Relaxed structures from a DFT study of O on C's site at the triple Shockley stacking fault (5,3) on (0001) in SiC (P63mc); 4H polytype

They can include metastable forms, forms that only their symmetry keeps from distorting, and reference structures, such as a clean host or a free molecule. Many lattices were held, and may come from another functional. Learned potentials proposed many of the starting structures, and made any amorphous part.

A periodic cell with the fault and a point defect at one site (143 C, 1 O and 144 Si atoms), relaxed in r2SCAN:
288
Lattice="9.2277 -5.3276 0 0 10.6552 0 -1.538 -0.8879 30.1988" pbc="T T T"
Si 7.683 -2.667 0.03
Si 3.071 0.01 0.03
Si 6.143 -0.006 0.014
Si 9.216 0.001 0.013
Si 1.534 2.66 0.001
Si 4.599 2.667 0.008
Si 3.048 5.335 0.013
Si 1.516 8.016 0.042
Si 4.602 7.996 0.017
O 8.628 5.445 1.531
C 4.626 -2.657 1.906
C 7.747 -2.704 1.924
C 3.182 0.02 1.906
C 6.195 -0.008 1.904
C 1.563 2.654 1.884
C 4.626 2.677 1.9
C 7.693 2.679 1.876
C 0.01 5.345 1.903
C 3.045 5.349 1.904
C 6.065 5.331 1.89
C 1.529 8.079 1.932
Si 6.165 -3.548 2.527
Si 4.661 -0.888 2.536
Si 7.726 -0.91 2.531
Si 3.104 1.778 2.525
Si 6.16 1.77 2.521
Si 1.529 4.437 2.525
Si 4.567 4.45 2.529
Si 7.557 4.424 2.47
Si 0.016 7.135 2.529
Si 3.067 7.143 2.537
Si 0.121 1.643 2.552
Si 1.637 -0.739 2.653
C 7.732 4.46 4.347
C 6.168 -3.555 4.415
C 4.646 -0.892 4.425
C 7.714 -0.893 4.416
C 0.022 1.755 4.432
C 3.092 1.772 4.416
C 6.173 1.776 4.406
C 1.551 4.433 4.412
C 4.624 4.438 4.413
C 0.016 7.109 4.412
C 3.095 7.102 4.422
C 1.608 -0.907 4.513
Si 7.709 -4.435 5.042
Si 4.634 0.885 5.048
Si 7.712 0.885 5.042
Si 0.018 3.541 5.043
Si 3.09 3.546 5.049
Si 6.174 3.554 5.021
Si 1.555 6.214 5.045
Si 4.63 6.213 5.046
Si 0.038 8.884 5.04
Si 3.121 -1.791 5.084
Si 6.179 -1.778 5.051
Si 1.563 0.877 5.075
C 7.71 -4.446 6.935
C 6.177 -1.78 6.943
C 4.635 0.886 6.942
C 7.71 0.885 6.935
C 0.022 3.548 6.939
C 3.096 3.55 6.941
C 6.179 3.554 6.92
C 1.557 6.215 6.939
C 4.635 6.211 6.939
C 0.017 8.881 6.935
C 3.115 -1.787 6.969
C 1.564 0.89 6.961
Si 6.172 -3.556 7.564
Si 1.564 -0.892 7.567
Si 4.642 -0.891 7.576
Si 7.713 -0.891 7.564
Si 0.021 1.773 7.567
Si 3.098 1.775 7.573
Si 6.174 1.775 7.558
Si 1.557 4.438 7.565
Si 4.636 4.437 7.558
Si 7.712 4.438 7.563
Si 0.019 7.103 7.561
Si 3.099 7.097 7.574
C 6.17 1.777 9.447
C 4.633 4.436 9.448
C 7.706 4.438 9.45
C 0.017 7.102 9.45
C 6.169 -3.554 9.451
C 1.555 -0.892 9.454
C 4.635 -0.887 9.46
C 7.708 -0.889 9.452
C 0.015 1.774 9.454
C 3.095 1.775 9.457
C 1.555 4.437 9.452
C 3.093 7.097 9.458
Si 4.631 -2.666 10.08
Si 7.705 -2.665 10.079
Si 0.017 -0.002 10.078
Si 3.093 -0.002 10.081
Si 6.171 0.001 10.08
Si 1.554 2.662 10.079
Si 4.632 2.662 10.079
Si 7.707 2.663 10.077
Si 0.017 5.326 10.078
Si 3.093 5.323 10.079
Si 6.168 5.326 10.077
Si 1.555 7.988 10.08
C 4.627 -2.666 11.967
C 7.701 -2.665 11.966
C 0.012 -0.002 11.966
C 3.088 -0.002 11.968
C 6.166 0 11.967
C 1.55 2.662 11.967
C 4.627 2.663 11.966
C 7.702 2.663 11.965
C 0.013 5.327 11.966
C 3.089 5.324 11.967
C 6.164 5.326 11.965
C 1.55 7.989 11.967
Si 7.701 -4.441 12.592
Si 3.087 -1.778 12.592
Si 6.164 -1.776 12.592
Si 1.549 0.886 12.592
Si 4.626 0.887 12.592
Si 7.702 0.887 12.592
Si 3.088 3.549 12.592
Si 0.011 3.551 12.592
Si 6.164 3.551 12.592
Si 1.55 6.213 12.592
Si 4.626 6.214 12.592
Si 0.012 8.878 12.592
C 7.697 -4.441 14.479
C 3.083 -1.777 14.48
C 6.159 -1.776 14.48
C 1.545 0.887 14.48
C 4.621 0.887 14.48
C 7.698 0.887 14.48
C 0.007 3.551 14.479
C 3.083 3.55 14.48
C 6.159 3.551 14.479
C 1.546 6.214 14.479
C 4.622 6.214 14.48
C 0.007 8.878 14.48
Si 6.158 -3.552 15.105
Si 1.544 -0.889 15.105
Si 4.62 -0.889 15.105
Si 7.696 -0.889 15.105
Si 0.006 1.775 15.105
Si 3.082 1.775 15.105
Si 6.159 1.775 15.105
Si 1.545 4.438 15.105
Si 4.62 4.439 15.105
Si 7.696 4.439 15.105
Si 0.007 7.102 15.105
Si 3.083 7.102 15.105
C 6.154 -3.552 16.992
C 1.54 -0.889 16.992
C 4.616 -0.889 16.992
C 7.692 -0.889 16.992
C 0.002 1.775 16.992
C 3.078 1.775 16.992
C 6.154 1.775 16.992
C 1.54 4.439 16.992
C 4.616 4.439 16.992
C 7.692 4.439 16.992
C 0.002 7.103 16.992
C 3.078 7.103 16.992
Si 4.615 -2.664 17.622
Si 7.691 -2.664 17.622
Si 0.001 -0.001 17.622
Si 3.077 -0.001 17.622
Si 6.153 -0.001 17.622
Si 1.539 2.663 17.622
Si 4.615 2.663 17.622
Si 7.691 2.663 17.622
Si 0.001 5.327 17.622
Si 3.077 5.327 17.622
Si 6.153 5.327 17.622
Si 1.539 7.991 17.622
C 4.611 -2.664 19.515
C 7.687 -2.664 19.515
C -0.003 0 19.515
C 3.073 0 19.515
C 6.148 0 19.515
C 1.535 2.664 19.515
C 4.611 2.664 19.515
C 7.687 2.664 19.515
C -0.003 5.328 19.515
C 3.073 5.327 19.515
C 6.149 5.328 19.515
C 1.535 7.991 19.515
Si 6.148 -3.552 20.139
Si 1.534 -0.888 20.139
Si 4.61 -0.889 20.139
Si 7.686 -0.888 20.139
Si -0.004 1.776 20.138
Si 3.072 1.776 20.138
Si 6.148 1.776 20.138
Si 1.534 4.44 20.138
Si 4.61 4.44 20.138
Si 7.686 4.439 20.139
Si -0.004 7.103 20.139
Si 3.072 7.103 20.139
C 6.144 -3.552 22.026
C 1.53 -0.888 22.026
C 4.605 -0.889 22.025
C 7.681 -0.888 22.026
C -0.008 1.776 22.025
C 3.068 1.776 22.025
C 6.144 1.775 22.025
C 1.529 4.441 22.025
C 4.606 4.44 22.025
C 7.682 4.44 22.026
C -0.008 7.104 22.026
C 3.067 7.103 22.026
Si 4.605 0.886 22.649
Si 3.066 3.553 22.65
Si 7.682 -4.439 22.651
Si 3.066 -1.777 22.653
Si 6.142 -1.776 22.652
Si 1.529 0.888 22.651
Si 7.681 0.888 22.652
Si -0.009 3.553 22.651
Si 6.143 3.551 22.65
Si 1.529 6.217 22.654
Si 4.604 6.216 22.651
Si -0.008 8.879 22.652
C 7.678 -4.439 24.537
C 3.062 -1.778 24.542
C 6.138 -1.775 24.538
C 1.526 0.888 24.537
C 4.601 0.885 24.535
C 7.678 0.888 24.539
C -0.013 3.553 24.538
C 3.06 3.554 24.535
C 6.138 3.55 24.538
C 1.525 6.218 24.542
C 4.6 6.217 24.538
C -0.013 8.88 24.539
Si 4.601 -2.663 25.172
Si 7.676 -2.662 25.166
Si -0.012 0 25.168
Si 3.063 -0.002 25.168
Si 6.139 0 25.171
Si 1.523 2.664 25.167
Si 4.593 2.66 25.158
Si 7.678 2.663 25.168
Si -0.012 5.328 25.172
Si 3.061 5.33 25.172
Si 6.137 5.329 25.164
Si 1.522 7.994 25.177
C 4.58 2.656 27.043
C 4.598 -2.663 27.065
C 7.672 -2.66 27.058
C -0.016 0.002 27.061
C 3.059 -0.004 27.06
C 6.138 0 27.066
C 1.517 2.662 27.058
C 7.672 2.664 27.062
C -0.014 5.329 27.065
C 3.057 5.332 27.067
C 6.133 5.327 27.055
C 1.514 7.997 27.078
Si 6.113 3.539 27.647
Si 7.673 -4.434 27.671
Si 3.06 -1.776 27.693
Si 6.136 -1.777 27.692
Si 1.525 0.887 27.686
Si 4.594 0.884 27.683
Si 7.678 0.888 27.691
Si -0.017 3.552 27.687
Si 3.05 3.552 27.681
Si 1.518 6.22 27.7
Si 4.599 6.218 27.69
Si -0.026 8.888 27.699
C 6.087 3.527 29.514
C 7.674 -4.435 29.559
C 3.058 -1.776 29.576
C 6.14 -1.78 29.579
C 1.528 0.887 29.569
C 4.593 0.881 29.57
C 7.681 0.892 29.578
C -0.019 3.549 29.571
C 3.041 3.553 29.565
C 1.514 6.23 29.589
C 4.602 6.217 29.578
C -0.05 8.908 29.619
Si 7.579 4.447 30.083
Si 6.132 1.765 30.18
Si 4.568 4.44 30.192

A periodic cell with the fault and a point defect at one site (143 C, 1 O and 144 Si atoms), relaxed in r2SCAN:
288
Lattice="9.2277 -5.3276 0 0 10.6552 0 -1.538 -0.8879 30.1988" pbc="T T T"
Si 4.614 -2.664 0.009
Si 7.69 -2.664 0.008
Si 0.001 0 0.009
Si 3.076 0 0.009
Si 6.153 0 0.008
Si 1.538 2.663 0.009
Si 4.615 2.664 0.009
Si 7.69 2.664 0.008
Si 0.001 5.327 0.009
Si 3.076 5.328 0.008
Si 6.152 5.327 0.008
Si 1.539 7.991 0.008
C 4.614 -2.664 1.897
C 7.691 -2.664 1.897
C 0.001 0 1.897
C 3.077 0 1.897
C 6.153 0 1.897
C 1.539 2.664 1.897
C 4.615 2.664 1.897
C 7.691 2.664 1.897
C 0.001 5.327 1.897
C 3.077 5.328 1.897
C 6.153 5.328 1.897
C 1.539 7.991 1.897
Si 6.153 -3.552 2.524
Si 1.539 -0.888 2.524
Si 4.615 -0.888 2.524
Si 7.691 -0.888 2.524
Si 0.001 1.776 2.524
Si 3.077 1.776 2.524
Si 6.153 1.776 2.524
Si 1.539 4.44 2.524
Si 4.615 4.44 2.524
Si 7.69 4.44 2.524
Si 0.001 7.103 2.524
Si 3.077 7.103 2.524
C 6.153 -3.552 4.406
C 1.538 -0.888 4.406
C 4.615 -0.888 4.406
C 7.691 -0.888 4.406
C 0 1.776 4.406
C 3.077 1.776 4.406
C 6.153 1.775 4.406
C 1.539 4.44 4.406
C 4.614 4.44 4.406
C 7.69 4.439 4.406
C 0.001 7.104 4.406
C 3.076 7.104 4.406
Si 7.69 -4.44 5.04
Si 3.077 -1.776 5.039
Si 6.153 -1.776 5.04
Si 1.539 0.888 5.04
Si 4.614 0.888 5.04
Si 7.691 0.888 5.04
Si 0.001 3.552 5.039
Si 3.077 3.552 5.04
Si 6.152 3.551 5.039
Si 1.539 6.216 5.04
Si 4.615 6.216 5.04
Si 0 8.879 5.04
C 7.689 -4.44 6.929
C 3.077 -1.775 6.928
C 6.154 -1.777 6.929
C 1.539 0.888 6.929
C 4.615 0.888 6.929
C 7.692 0.887 6.929
C 0.002 3.551 6.928
C 3.077 3.552 6.929
C 6.152 3.551 6.928
C 1.539 6.217 6.929
C 4.615 6.217 6.929
C 0 8.879 6.929
Si 6.153 -3.552 7.557
Si 1.537 -0.888 7.554
Si 4.616 -0.888 7.555
Si 7.692 -0.889 7.555
Si 0 1.775 7.554
Si 3.077 1.776 7.556
Si 6.153 1.775 7.554
Si 1.539 4.441 7.555
Si 4.614 4.441 7.554
Si 7.689 4.439 7.555
Si 0.001 7.103 7.557
Si 3.077 7.105 7.555
C 6.153 -3.552 9.443
C 1.536 -0.889 9.437
C 4.617 -0.888 9.437
C 7.693 -0.89 9.438
C -0.001 1.774 9.437
C 3.076 1.776 9.441
C 6.154 1.774 9.437
C 1.539 4.442 9.437
C 4.614 4.442 9.437
C 7.687 4.438 9.438
C 0.001 7.103 9.443
C 3.077 7.107 9.438
Si 4.613 -2.662 10.07
Si 7.692 -2.664 10.07
Si -0.003 -0.002 10.062
Si 3.076 -0.006 10.062
Si 6.156 -0.002 10.062
Si 1.533 2.667 10.062
Si 4.619 2.667 10.062
Si 7.688 2.664 10.07
Si 0.002 5.326 10.07
Si 3.076 5.332 10.063
Si 6.151 5.326 10.069
Si 1.54 7.993 10.07
C -0.003 -0.002 11.946
C 3.076 -0.014 11.943
C 6.156 -0.003 11.946
C 1.527 2.67 11.943
C 4.626 2.67 11.943
C 3.076 5.331 11.947
C 4.615 -2.665 11.96
C 7.689 -2.664 11.959
C 7.691 2.664 11.959
C 0 5.328 11.96
C 6.153 5.328 11.959
C 1.538 7.99 11.959
Si 7.691 -4.439 12.58
Si 3.076 -1.779 12.575
Si 6.151 -1.776 12.58
Si 1.548 0.893 12.562
Si 4.604 0.894 12.562
Si 7.689 0.888 12.58
Si 3.076 3.54 12.562
Si -0.002 3.553 12.575
Si 6.155 3.553 12.576
Si 1.537 6.214 12.58
Si 4.615 6.214 12.58
Si 0.002 8.879 12.58
C 7.689 -4.44 14.476
C 3.076 -1.772 14.477
C 6.153 -1.778 14.476
C 1.496 0.863 14.454
C 4.656 0.864 14.454
C 7.691 0.888 14.476
C 0.004 3.549 14.477
C 6.148 3.549 14.477
C 3.076 3.599 14.454
C 1.537 6.216 14.476
C 4.615 6.216 14.476
C 0 8.878 14.476
Si 3.076 1.775 14.636
Si 6.152 -3.552 15.088
Si 1.532 -0.887 15.094
Si 4.621 -0.887 15.095
Si 7.686 -0.886 15.095
Si -0.002 1.77 15.094
Si 6.154 1.77 15.094
Si 1.542 4.445 15.095
Si 4.61 4.444 15.094
Si 7.693 4.441 15.094
Si 0.001 7.103 15.088
Si 3.076 7.099 15.095
C 6.152 -3.552 16.988
C 1.551 -0.861 16.991
C 4.602 -0.862 16.991
C 7.691 -0.889 16.989
C 0.03 1.773 16.991
C 6.122 1.773 16.992
C 1.555 4.415 16.991
C 4.597 4.414 16.992
C 7.69 4.439 16.989
C 0 7.103 16.988
C 3.076 7.103 16.989
O 3.078 1.775 17.266
Si 4.608 -2.658 17.622
Si 7.698 -2.662 17.622
Si -0.002 -0.002 17.619
Si 6.155 -0.002 17.618
Si 7.682 2.666 17.622
Si 0.002 5.319 17.622
Si 3.077 5.33 17.618
Si 6.15 5.319 17.622
Si 1.545 7.997 17.622
Si 3.077 -0.055 17.673
Si 1.49 2.692 17.673
Si 4.661 2.69 17.674
C 4.615 -2.662 19.516
C 7.692 -2.666 19.516
C 0 -0.001 19.516
C 3.077 0.001 19.533
C 6.153 -0.001 19.515
C 1.54 2.663 19.533
C 4.613 2.662 19.534
C 7.689 2.662 19.516
C 0.003 5.327 19.516
C 3.077 5.328 19.515
C 6.15 5.327 19.516
C 1.538 7.993 19.516
Si 6.152 -3.552 20.142
Si 7.693 -0.89 20.142
Si 7.688 4.438 20.142
Si 0.001 7.103 20.142
Si 3.077 7.106 20.142
Si 1.531 -0.892 20.152
Si 4.622 -0.892 20.152
Si -0.006 1.771 20.152
Si 3.076 1.775 20.167
Si 6.159 1.771 20.152
Si 1.539 4.448 20.152
Si 4.614 4.448 20.152
C 6.153 -3.552 22.028
C 1.537 -0.888 22.033
C 4.616 -0.888 22.033
C 7.691 -0.889 22.028
C 0 1.774 22.033
C 3.077 1.776 22.042
C 6.153 1.774 22.033
C 1.54 4.44 22.033
C 4.614 4.44 22.033
C 7.69 4.439 22.028
C 0.001 7.103 22.028
C 3.077 7.104 22.028
Si 7.689 -4.441 22.659
Si 3.077 -1.777 22.659
Si 6.154 -1.777 22.659
Si 1.536 0.886 22.664
Si 4.617 0.886 22.664
Si 7.692 0.886 22.659
Si 0 3.552 22.659
Si 3.077 3.554 22.664
Si 6.153 3.552 22.659
Si 1.539 6.217 22.659
Si 4.614 6.217 22.659
Si -0.001 8.878 22.659
C 7.689 -4.441 24.542
C 3.076 -1.776 24.542
C 6.153 -1.777 24.542
C 1.538 0.887 24.545
C 4.615 0.887 24.545
C 7.691 0.887 24.543
C 0.001 3.551 24.542
C 3.076 3.552 24.545
C 6.152 3.551 24.542
C 1.538 6.216 24.542
C 4.614 6.216 24.542
C 0 8.879 24.542
Si 4.615 -2.664 25.176
Si 7.69 -2.665 25.176
Si -0.001 -0.001 25.176
Si 3.076 -0.001 25.177
Si 6.153 -0.001 25.176
Si 1.538 2.663 25.177
Si 4.614 2.663 25.177
Si 7.69 2.663 25.176
Si 0.001 5.327 25.176
Si 3.076 5.328 25.176
Si 6.152 5.327 25.176
Si 1.538 7.991 25.176
C 4.614 -2.664 27.065
C 7.69 -2.664 27.065
C 0 -0.001 27.065
C 3.076 -0.001 27.066
C 6.153 -0.001 27.065
C 1.538 2.663 27.066
C 4.614 2.664 27.065
C 7.69 2.663 27.065
C 0.001 5.327 27.065
C 3.076 5.328 27.065
C 6.152 5.327 27.065
C 1.538 7.991 27.065
Si 7.69 -4.44 27.691
Si 3.076 -1.776 27.691
Si 6.153 -1.776 27.691
Si 1.538 0.887 27.692
Si 4.615 0.887 27.691
Si 7.69 0.887 27.691
Si 0 3.551 27.691
Si 3.076 3.552 27.691
Si 6.152 3.551 27.692
Si 1.539 6.215 27.691
Si 4.614 6.215 27.691
Si 0 8.879 27.691
C 7.69 -4.44 29.574
C 3.076 -1.776 29.574
C 6.153 -1.776 29.574
C 1.539 0.888 29.574
C 4.615 0.888 29.574
C 7.69 0.888 29.574
C 0.001 3.551 29.574
C 3.076 3.552 29.574
C 6.152 3.552 29.574
C 1.539 6.215 29.574
C 4.614 6.215 29.574
C 0 8.879 29.574

A periodic cell with the fault and a point defect at one site (143 C, 1 O and 144 Si atoms), relaxed in r2SCAN:
288
Lattice="9.2277 -5.3276 0 0 10.6552 0 -1.538 -0.8879 30.1988" pbc="T T T"
Si 9.223 -5.326 0.011
Si 4.609 -2.662 0.01
Si 7.685 -2.662 0.011
Si 3.071 0.002 0.01
Si 6.147 0.002 0.011
Si 9.223 0.002 0.01
Si 1.533 2.666 0.01
Si 4.609 2.666 0.011
Si 7.685 2.666 0.011
Si 3.071 5.33 0.011
Si 6.147 5.33 0.01
Si 1.533 7.994 0.01
C 4.611 -2.663 1.902
C 7.687 -2.663 1.902
C -0.003 0.001 1.902
C 3.073 0.001 1.902
C 6.149 0.001 1.903
C 1.536 2.665 1.902
C 4.611 2.665 1.902
C 7.687 2.665 1.902
C -0.003 5.329 1.902
C 3.073 5.329 1.902
C 6.149 5.329 1.902
C 1.535 7.992 1.902
Si 6.15 -3.551 2.528
Si 1.536 -0.887 2.528
Si 4.611 -0.887 2.528
Si 7.688 -0.887 2.528
Si -0.002 1.777 2.528
Si 3.074 1.777 2.528
Si 6.15 1.777 2.528
Si 1.536 4.44 2.528
Si 4.612 4.441 2.528
Si 7.687 4.44 2.528
Si -0.002 7.104 2.528
Si 3.074 7.104 2.528
C 6.152 -3.552 4.413
C 1.538 -0.888 4.413
C 4.614 -0.888 4.414
C 7.69 -0.888 4.413
C 0 1.776 4.413
C 3.076 1.775 4.413
C 6.152 1.776 4.414
C 1.538 4.439 4.413
C 4.614 4.44 4.413
C 7.69 4.439 4.414
C 0 7.103 4.413
C 3.076 7.103 4.413
Si 7.69 -4.44 5.046
Si 3.076 -1.777 5.046
Si 6.152 -1.776 5.046
Si 1.539 0.887 5.046
Si 4.614 0.888 5.046
Si 7.69 0.887 5.046
Si 0.001 3.551 5.046
Si 3.077 3.551 5.046
Si 6.152 3.551 5.047
Si 1.538 6.215 5.046
Si 4.614 6.215 5.046
Si 0 8.879 5.046
C 7.693 -4.441 6.938
C 3.079 -1.778 6.938
C 6.155 -1.778 6.937
C 1.542 0.886 6.938
C 4.617 0.886 6.938
C 7.693 0.886 6.937
C 0.004 3.55 6.937
C 3.079 3.55 6.938
C 6.155 3.551 6.939
C 1.541 6.214 6.938
C 4.617 6.214 6.938
C 0.003 8.877 6.938
Si 6.155 -3.553 7.564
Si 1.541 -0.89 7.564
Si 4.617 -0.89 7.563
Si 7.694 -0.89 7.562
Si 0.004 1.773 7.563
Si 3.08 1.774 7.564
Si 6.155 1.774 7.563
Si 1.542 4.437 7.563
Si 4.617 4.438 7.564
Si 7.694 4.438 7.564
Si 0.003 7.102 7.564
Si 3.079 7.101 7.564
C 1.544 -0.891 9.45
C 4.62 -0.891 9.449
C 7.697 -0.892 9.447
C 0.007 1.773 9.45
C 6.158 1.773 9.449
C 1.544 4.436 9.45
C 0.006 7.1 9.45
C 6.158 -3.555 9.45
C 3.082 1.773 9.451
C 4.62 4.437 9.45
C 7.697 4.438 9.451
C 3.081 7.099 9.451
Si 4.619 -2.667 10.077
Si 7.698 -2.667 10.076
Si 0.008 -0.002 10.079
Si 3.082 -0.005 10.076
Si 6.16 -0.005 10.072
Si 1.543 2.661 10.078
Si 4.621 2.662 10.076
Si 7.696 2.662 10.077
Si 0.006 5.323 10.076
Si 3.082 5.322 10.079
Si 6.158 5.324 10.077
Si 1.544 7.988 10.077
C 4.621 -2.669 11.964
C 7.7 -2.668 11.963
C 0.012 -0.001 11.971
C 3.086 -0.006 11.965
C 6.165 -0.007 11.958
C 1.545 2.661 11.967
C 4.624 2.66 11.965
C 7.699 2.661 11.964
C 0.009 5.322 11.963
C 3.083 5.318 11.971
C 6.16 5.324 11.964
C 1.546 7.987 11.964
Si 7.696 -4.441 12.591
Si 3.084 -1.782 12.588
Si 6.162 -1.784 12.586
Si 1.556 0.89 12.594
Si 4.627 0.88 12.577
Si 7.703 0.885 12.586
Si 0.007 3.549 12.59
Si 3.084 3.536 12.594
Si 6.162 3.549 12.588
Si 1.543 6.212 12.591
Si 4.623 6.21 12.59
Si 0.009 8.875 12.59
C 7.698 -4.443 14.477
C 3.084 -1.779 14.479
C 6.164 -1.786 14.473
C 1.557 0.889 14.5
C 4.643 0.871 14.463
C 7.705 0.883 14.473
C 0.01 3.547 14.482
C 3.086 3.535 14.501
C 6.16 3.547 14.479
C 1.545 6.211 14.477
C 4.619 6.209 14.479
C 0.009 8.879 14.478
Si 3.115 1.753 15.003
Si 6.158 -3.558 15.1
Si 1.541 -0.891 15.101
Si 4.634 -0.901 15.095
Si 7.694 -0.89 15.102
Si 0.004 1.77 15.107
Si 6.174 1.766 15.095
Si 1.546 4.442 15.107
Si 4.62 4.439 15.101
Si 7.701 4.442 15.103
Si 0.009 7.103 15.099
Si 3.08 7.094 15.103
O 3.355 1.612 16.873
C 6.133 -3.559 16.99
C 1.552 -0.859 16.987
C 4.627 -0.901 16.984
C 7.686 -0.886 16.987
C -0.042 1.771 16.985
C 6.169 1.773 16.984
C 4.596 4.412 16.988
C 7.686 4.445 16.991
C 1.52 4.483 16.984
C -0.002 7.124 16.99
C 3.071 7.105 16.991
Si 4.606 -2.673 17.622
Si 7.671 -2.659 17.626
Si 3.106 -0.07 17.623
Si -0.006 0.01 17.616
Si 6.159 -0.004 17.611
Si 4.686 2.672 17.623
Si 7.695 2.676 17.621
Si -0.014 5.342 17.627
Si 3.065 5.329 17.615
Si 6.145 5.321 17.623
Si 1.541 8.001 17.623
Si 1.298 2.806 17.716
C 4.601 -2.657 19.515
C 7.67 -2.661 19.518
C -0.011 0.011 19.512
C 3.069 0.023 19.489
C 6.146 0.004 19.507
C 4.59 2.658 19.489
C 7.678 2.672 19.515
C -0.012 5.343 19.519
C 3.061 5.332 19.511
C 6.138 5.331 19.514
C 1.528 8.002 19.514
C 1.505 2.683 19.552
Si 6.136 -3.548 20.144
Si 1.524 -0.878 20.133
Si 4.611 -0.881 20.136
Si 7.682 -0.884 20.141
Si 3.055 1.788 20.137
Si 6.144 1.775 20.135
Si 4.598 4.447 20.133
Si 7.678 4.446 20.14
Si -0.011 7.115 20.144
Si 3.064 7.111 20.14
Si -0.03 1.782 20.161
Si 1.518 4.463 20.161
C 6.139 -3.548 22.031
C 1.531 -0.878 22.02
C 4.603 -0.88 22.022
C 7.679 -0.882 22.028
C -0.015 1.779 22.039
C 3.064 1.782 22.024
C 6.139 1.781 22.021
C 4.602 4.44 22.02
C 7.679 4.446 22.027
C 1.528 4.452 22.039
C -0.01 7.113 22.031
C 3.065 7.109 22.027
Si 7.676 -4.436 22.662
Si 3.066 -1.77 22.651
Si 6.141 -1.77 22.654
Si 1.527 0.893 22.657
Si 4.603 0.894 22.654
Si 7.679 0.894 22.654
Si -0.012 3.558 22.659
Si 3.066 3.559 22.657
Si 6.142 3.557 22.651
Si 1.528 6.226 22.662
Si 4.602 6.218 22.654
Si -0.009 8.888 22.654
C 7.678 -4.436 24.545
C 3.067 -1.771 24.538
C 6.142 -1.771 24.54
C 1.53 0.893 24.542
C 4.605 0.892 24.539
C 7.68 0.893 24.54
C -0.01 3.557 24.544
C 3.067 3.556 24.542
C 6.142 3.556 24.538
C 1.528 6.223 24.545
C 4.603 6.218 24.54
C -0.008 8.886 24.54
Si 4.605 -2.66 25.172
Si 7.68 -2.659 25.175
Si -0.009 0.005 25.174
Si 3.068 0.005 25.173
Si 6.143 0.005 25.173
Si 1.529 2.668 25.174
Si 4.606 2.668 25.173
Si 7.682 2.669 25.172
Si -0.009 5.333 25.175
Si 3.067 5.332 25.174
Si 6.142 5.331 25.174
Si 1.53 7.998 25.174
C 4.607 -2.661 27.064
C 7.682 -2.66 27.066
C -0.007 0.004 27.066
C 3.07 0.003 27.065
C 6.145 0.003 27.065
C 1.531 2.667 27.066
C 4.607 2.667 27.065
C 7.683 2.667 27.064
C -0.007 5.331 27.066
C 3.069 5.331 27.066
C 6.144 5.33 27.066
C 1.531 7.996 27.066
Si 7.683 -4.437 27.691
Si 3.07 -1.773 27.691
Si 6.145 -1.772 27.691
Si 1.532 0.891 27.691
Si 4.608 0.891 27.691
Si 7.683 0.891 27.691
Si -0.007 3.555 27.691
Si 3.069 3.555 27.691
Si 6.145 3.555 27.691
Si 1.531 6.219 27.691
Si 4.607 6.219 27.691
Si -0.007 8.883 27.691
C 7.685 -4.438 29.577
C 3.071 -1.774 29.576
C 6.147 -1.774 29.576
C 1.533 0.89 29.576
C 4.609 0.89 29.577
C 7.685 0.891 29.576
C -0.005 3.554 29.576
C 3.071 3.554 29.576
C 6.147 3.554 29.576
C 1.533 6.218 29.577
C 4.609 6.218 29.576
C -0.005 8.882 29.576
